DFT-LDA predicts that In2AgAu (space group Pm, no. 6) has a calculated VBM–CBM gap of 0.00 eV.